Computed values

bixbyite yttrium oxide, point defect Ce_Y, substitutional site 8a, coordination number 6 with O ligands, mean bond length at the site 2.28 Å
functional: DD-RSH-CAM
Ce–O nearest-neighbour bond length for charge +1: 2.24 angstrom
Ce displacement from the ideal lattice site, charge state +1: 0.00 angstrom
Ce–O nearest-neighbour bond length for charge 0: 2.37 angstrom
Ce displacement from the ideal lattice site, charge state 0: 0.00 angstrom
Ce–O nearest-neighbour bond length for charge -1: 2.37 angstrom
Ce displacement from the ideal lattice site, charge state -1: 0.14 angstrom

zirconia (space group P42/nmc, tetragonal), point defect Ce_Zr
functional: r²SCAN
Ce–O nearest-neighbour bond length for charge +2: 2.19 angstrom
Ce displacement from the ideal lattice site, charge state +2: 0.04 angstrom
Ce–O nearest-neighbour bond length for charge -1: 2.30 angstrom
Ce displacement from the ideal lattice site, charge state -1: 0.01 angstrom

anatase titanium dioxide (space group I41/amd, tetragonal), point defect Ce_Ti
functional: DD-RSH-CAM
Ce–O nearest-neighbour bond length for charge +4: 2.06 angstrom
Ce displacement from the ideal lattice site, charge state +4: 0.19 angstrom
Ce–O nearest-neighbour bond length for charge +3: 2.08 angstrom
Ce displacement from the ideal lattice site, charge state +3: 0.07 angstrom
Ce–O nearest-neighbour bond length for charge +2: 2.09 angstrom
Ce displacement from the ideal lattice site, charge state +2: 0.07 angstrom

rutile GeO2 (space group P42/mnm), germanium-site cerium
functional: r²SCAN
Ce–O nearest-neighbour bond length for charge +1: 2.07 angstrom
Ce displacement from the ideal lattice site, charge state +1: 0.32 angstrom
Ce–O nearest-neighbour bond length for charge 0: 2.10 angstrom
Ce displacement from the ideal lattice site, charge state 0: 0.27 angstrom

cassiterite (tin dioxide), point defect Ce_Sn
functional: DD-RSH-CAM
remark: this charge state isn't settled
Ce–O nearest-neighbour bond length for charge +2: 2.14 angstrom
Ce displacement from the ideal lattice site, charge state +2: 0.08 angstrom
Ce–O nearest-neighbour bond length for charge +1: 2.09 angstrom
Ce displacement from the ideal lattice site, charge state +1: 0.25 angstrom
Ce–O nearest-neighbour bond length for charge 0: 2.19 angstrom
Ce displacement from the ideal lattice site, charge state 0: 0.00 angstrom

rock-salt magnesium oxide, point defect Ce_Mg
functional: DD-RSH-CAM
Ce–O nearest-neighbour bond length for charge +2: 2.17 angstrom
Ce displacement from the ideal lattice site, charge state +2: 0.00 angstrom
Ce–O nearest-neighbour bond length for charge +1: 2.26 angstrom
Ce displacement from the ideal lattice site, charge state +1: 0.00 angstrom
Ce–O nearest-neighbour bond length for charge 0: 2.28 angstrom
Ce displacement from the ideal lattice site, charge state 0: 0.00 angstrom

ferroelectric orthorhombic hafnium oxide, point defect Ce_Hf
functional: DD-RSH-CAM
remark: this charge state isn't settled
Ce–O nearest-neighbour bond length for charge +2: 2.09 angstrom
Ce displacement from the ideal lattice site, charge state +2: 0.16 angstrom
Ce–O nearest-neighbour bond length for charge 0: 2.10 angstrom
Ce displacement from the ideal lattice site, charge state 0: 0.10 angstrom
Ce–O nearest-neighbour bond length for charge -1: 2.19 angstrom
Ce displacement from the ideal lattice site, charge state -1: 0.13 angstrom

α-quartz SiO2 (space group P3221), Ce on Si's site
functional: HSE06
Ce–O nearest-neighbour bond length for charge +2: 2.01 angstrom
Ce displacement from the ideal lattice site, charge state +2: 1.47 angstrom
Ce–O nearest-neighbour bond length for charge 0: 2.05 angstrom
Ce displacement from the ideal lattice site, charge state 0: 0.27 angstrom
Ce–O nearest-neighbour bond length for charge -1: 2.16 angstrom
Ce displacement from the ideal lattice site, charge state -1: 0.31 angstrom

sinoite (disilicon dinitride oxide), point defect Ce_Si
functional: DD-RSH-CAM
Ce–O nearest-neighbour bond length for charge +4: 1.99 angstrom
Ce displacement from the ideal lattice site, charge state +4: 2.51 angstrom
Ce–O nearest-neighbour bond length for charge +3: 2.13 angstrom
Ce displacement from the ideal lattice site, charge state +3: 2.52 angstrom
Ce–O nearest-neighbour bond length for charge +1: 1.98 angstrom
Ce displacement from the ideal lattice site, charge state +1: 1.00 angstrom